DFT results

crystal; space group; system; theory; remark; result
CuAl; C2/m, monoclinic; point defect Ru_Cu, Wyckoff position 2a of Cu, monoclinic cell with β = 125°; r2SCAN + defect scattering theory; not checked against measurements; "direction-averaged residual resistivity per atomic percent in the dilute limit 11.6 μΩ cm per at.%; a-axis residual resistivity per atomic percent in the dilute limit 17.8 μΩ cm per at.%; Δρ_0,b/c in the dilute limit 7.43 μΩ cm per at.%; residual resistivity increase per at.% of defects along [001], dilute limit 10.6 μΩ cm per at.%"
ZrO2 in the tetragonal P42/nmc structure with Ag replacing 6.25% of the cations, charge-balanced by vacancies on 4.69% of the O sites; -; fully relaxed Zr30Ag2O61 supercell, one special quasi-random structure; r2SCAN+rVV10; -; "calculated density 6.058 g/cm^3; effective polar phonon frequency 191 cm⁻¹"
beta-Si3N4; -; H_i-C_N associate, q = 0, 3-fold coordinated N site, host N–Si bond lengths 1.73–1.74 Å; r2SCAN meta-GGA; -; "Bader atomic charge at a single Si site (distance to defect centre: 1.9 Å) 3.03 e; q_Bader(Si) averaged over 2 atoms 2.0 Å from the defect center 3.02 e; q_Bader(N) averaged over 2 atoms 2.6 Å from the defect center -2.31 e; q_Bader(N) averaged over 2 atoms 2.7 Å from the defect center -2.31 e; Bader atomic charge at a single Si site (distance to defect centre: 2.9 Å) 3.08 e; q_Bader(N) averaged over 2 atoms 3.0 Å from the defect center -2.32 e"
first transition state in the aqueous cleavage of the Si-N bond of SiF-NH at a corner of the cage Si4(NH)6, whose other corners bear H (a cluster model of silicon nitride) by F⁻; -; "3 further explicit waters, etchant at 1 mol/L, associative path; at this point: Si-F forms"; B3LYP-D4/C-PCM; -; "d(Si–N) for the bond to the leaving group 1.745 angstrom; imaginary frequency magnitude 129 cm⁻¹; bond-forming Si–F distance 2.447 angstrom; angle between the forming bond and the leaving-group bond 78 degrees"
zinc-blende Si0.5Ge0.5; -; V_Si-B_Ge associate, an ordered alloy, charge 0, spin 1/2, about Cs symmetry, nucleus: Ge with 3 Si at 2.39 to 2.40 Å, with the most spin; HSE06 hybrid DFT; the isotropic part lacks core polarization; "smallest-magnitude principal value of the ⁷³Ge hyperfine tensor -133 MHz; ⁷³Ge principal hyperfine coupling constant of intermediate magnitude -134 MHz; largest-magnitude principal value of the ⁷³Ge hyperfine tensor -197 MHz"
polar orthorhombic (Pca21) Hf0.5Zr0.5O2 with Y on 12.5% of the cation sites and compensating vacancies on 3.12% of the O sites; -; (001) film at 0% biaxial strain, one quasi-random Hf14Zr14Y4O62 cell, single domain, axis 1 the long one and 3 along the polarization as counted from fluorite; GGA-PBEsol; not checked against measurements; "piezoelectric coefficient e33 -0.65 C/m²; piezoelectric coefficient e31 0.15 C/m²; piezoelectric coefficient e32 -1.01 C/m²; piezoelectric coefficient e15 0.24 C/m²; piezoelectric coefficient e24 0.74 C/m²"
amorphous 4:2:3 indium-gallium-zinc oxide; -; "O atom (bonded to 1 In, 1 Ga and 1 Zn; 3.92 Å from the defect) at interstitial H (charge -1; as a hydroxyl; nearest metals Zn at 2.3 Å, Zn at 2.3 Å, Zn at 2.5 Å, In at 2.7 Å and In at 3.1 Å)"; LAK on r2SCAN geometries; "such values missed their lab check; a learned potential made the glass; it may ionize in a larger cell; metals trap two of the electrons, and in HSE06 such forms are almost never as stable as charge +1"; ¹⁷O QCC (C_Q) 3.91 MHz
a-InGaZnO4 model prepared by cooling at 3 K/ps; -; "Ga atom (bonded to 5 O; 3.11 Å from the defect) at an O vacancy (charge +2; the missing O was bonded to 3 In and 1 Zn; nearest metals In at 2.2 Å, In at 2.3 Å, In at 2.6 Å, Zn at 2.7 Å and Ga at 3.1 Å)"; HSE06 on r2SCAN geometries; "such values missed their lab check; a learned potential made the glass"; ⁷¹Ga C_Q 20.9 MHz
dimer-reconstructed Si(100)-(2×1) surface with each dimer atom capped by one Cl; -; etch step (*Si)2(*SiCl)Si• + CH3Cl(g) → (*Si)2(*SiCl)SiCl + CH3(g) (the dangling bond taking Cl from CH3Cl), 1.18 nm² supercell; RPBE//r2SCAN+rVV10; "r2SCAN+rVV10 missed its lab check on barriers; semilocal DFT tends to lower or remove radicals' barriers"; "intrinsic barrier from the adsorbed state 0.34 eV; saddle-point energy relative to the separated reactants 0.43 eV; transition-state energy relative to the adsorbed products 0.51 eV; effective activation energy E_a,eff (largest uphill climb from any state to a later one, desorption included) 0.43 eV"
pyridine adsorbed on fluorinated β-Ga2O3(010), with 2.9 terminal F and 8.7 bridging F per nm²; -; non-dissociative adsorption, θ = 0.73 nm⁻²; rev-vdW-DF2//r2SCAN+rVV10; "not checked against measurements; the surface is metastable, as it has a lower form"; E_slab+ads − E_slab − E_ads,free -1.94 eV
rutile SnO2; -; point defect Mg_Sn, most favourable atomic arrangement for each defect charge; DD-r2SCAN; "the supercell may bias an open shell's anisotropy; not checked against measurements"; "lowest principal value of the force dipole tensor at defect charge q = 0 (positive when it dilates the crystal) -3.6 eV; median of the three elastic dipole tensor eigenvalues for the defect with charge 0 (positive when the crystal tends to expand) 0.6 eV; elastic dipole tensor, max. principal value (q = 0, > 0 for expansion) 11.4 eV"
TiAl3; I4/mmm, tetragonal; Na diffusion by exchange with a vacancy, substituting for Al, as a complex with a vacant Al site; r2SCAN meta-GGA; -; "QTAIM charge of Na in the ground-state configuration 0.71 e; magnetic moment of Na in the lowest-energy state 0.0 μ_B; relaxation volume in the lowest-energy state 6.4 Å^3; shortest Na-Ti distance in the lowest-energy state 2.81 angstrom; shortest Na-Al distance in the lowest-energy state 2.89 angstrom"
Ge solute at the Σ17 (530)[001] symmetrical tilt GB in bcc Mo; -; 1 solute atom per 0.87 nm²; r2SCAN meta-GGA; not checked against measurements; energy change on moving the solute from a substitutional site in bulk Mo to its most stable site on either fracture surface -2.36 eV
bare Ru(0001) slab; -; intact adsorbed Ru(EtCp)2, θ = 0.99 nm⁻²; r2SCAN on r2SCAN+rVV10 geometries; at best metastable, as a reacted form is lower; surface work function in the presence of the adsorbate 3.35 eV
4H-SiC; -; point defect C_i, 4H phase, q = -2, C lattice site with 4 C–Si distances of 1.89 Å; r2SCAN meta-GGA; such values missed their lab check; "initial-state C 1s core-level binding energy shift relative to the pristine crystal for an atom 3.0 Å from the defect center -0.80 eV; initial-state C 1s core-level binding energy shift relative to the pristine crystal for an atom 3.1 Å from the defect center -0.66 eV; initial-state C 1s core-level binding energy shift relative to the pristine crystal for an atom 3.3 Å from the defect center -0.60 eV; initial-state C 1s core-level binding energy shift relative to the pristine crystal for an atom 3.6 Å from the defect center -1.11 eV"
gas-phase reaction e + HfCl2(NH2)2 → NH2⁺ + HfCl2(NH2) + 2e; -; -; CCSD(T)//ωB97X-D3(BJ); not checked against measurements; thermochemical reaction threshold ΔE(0 K) 15.71 eV